SOGGA11 predicts that InSbSeTe2 (R-3m, No. 166) (R-3m ordered phase, 0% dissimilar pairs) (remark: doubtful) has a D(E) averaged from about 0.4 eV below to about 0.4 eV above EF of 0.306 states/eV per atom.
HSE06 gives Ti3NbSe8 (P-3m1, No. 164) a D(E) averaged from about 0.4 eV below to about 0.4 eV above EF of 0.264 states/eV per atom.
r2SCAN+rVV10 gives Ta5WCo6 (Immm, No. 71) (remark: doubtful: a missing or small moment may come from starting with too little spin, or none) a D(E) averaged from about 0.4 eV below to about 0.4 eV above EF of 0.898 states/eV per atom.
HSE06 predicts that Ba2Mg6Si2Ge (Cm, No. 8) has a D(E) averaged from about 0.4 eV below to about 0.4 eV above EF of 0.305 states/eV per atom.
As measured, Fe (γ (fcc)) has an ordered moment of 0.7 μB (for Fe, precipitates in fcc copper, 1.5-4.6 K, neutron diffraction). PBEsol gives epsilon-Fe (120° spin-spiral state) (remark: doubtful) a D(E) averaged from about 0.4 eV below to about 0.4 eV above EF of 1.274 states/eV per atom and a max. atomic spin moment ms of 0.050 Bohr magnetons.
rVV10 predicts that Ti3VS6Se2 (P3m1, No. 156) (using the W3VS6Se2 cell parameters) has a D(E) averaged from about 0.4 eV below to about 0.4 eV above EF of 0.474 states/eV per atom, a spin polarization near EF of -2.64 % and a max. atomic spin moment ms of 0.842 Bohr magnetons.
PBEsol gives Ti6O (P-31c, No. 163) (+2.4% equibiaxial strain in (10-10)) a D(E) averaged from about 0.4 eV below to about 0.4 eV above EF of 0.896 states/eV per atom, an E_strain of 9.689 meV per atom and an average in-plane normal stress (+ tensile, − compressive) of 4.849 GPa.
PBEsol predicts that Cr3WB4 (Pc) (+2.4% biaxial strain in the (001) plane) has a D(E) averaged from about 0.4 eV below to about 0.4 eV above EF of 0.621 states/eV per atom, an E_strain of 19.79 meV per atom and an average in-plane normal stress (+ tensile, − compressive) of 14.65 GPa.
LDA gives Ba2Nb5O9 (P4/mmm) a D(E) averaged from about 0.4 eV below to about 0.4 eV above EF of 0.213 states/eV per atom.
rSCAN predicts that Ag4ZnCdO8 (F-43m, No. 216) (remark: doubtful: the cells may be in different spin or electronic states, so their differences needn't come from the stated change) has a D(E) averaged from about 0.4 eV below to about 0.4 eV above EF of 0.930 states/eV per atom.
TM gives RuRh2In3 (I4/mmm, No. 139) a D(E) averaged from about 0.4 eV below to about 0.4 eV above EF of 0.327 states/eV per atom.
PBEsol gives Fe7SnAl4 (P-3m1, No. 164) (using the Fe7GaAl4 cell parameters) a D(E) averaged from about 0.4 eV below to about 0.4 eV above EF of 0.835 states/eV per atom, a spin polarization near EF of -9.26 % and a max. atomic spin moment ms of 2.168 Bohr magnetons.
HSE12s gives LuTi3N4 (P6_3/mmc, No. 194) a D(E) averaged from about 0.4 eV below to about 0.4 eV above EF of 0.292 states/eV per atom, a Voigt–Reuss–Hill shear modulus of 195.3 GPa, a Young's modulus E in the Hill approximation of 476.4 GPa, an elastic tensor component C11 of 534.9 GPa, an elastic tensor component C12 of 147.5 GPa and an elastic tensor component C13 of 157.4 GPa.
SCAN predicts that TlSe-type InGaSe2 (initial space group P4/ncc) has a D(E) averaged from about 0.4 eV below to about 0.4 eV above EF of 0.138 states/eV per atom.
HISS predicts that TiRh4Zn2Ge (P4/mmm, No. 123) (P4/mmm ordered phase, 67% dissimilar pairs) has a D(E) averaged from about 0.4 eV below to about 0.4 eV above EF of 0.235 states/eV per atom.
PBEsol predicts that Ag12NiIn3 (P4/mmm, No. 123) (+2.4% uniaxial strain parallel to [001]) has a D(E) averaged from about 0.4 eV below to about 0.4 eV above EF of 0.357 states/eV per atom, an E_strain of 1.418 meV per atom and a σ_uniaxial (tensile > 0) of 1.268 GPa.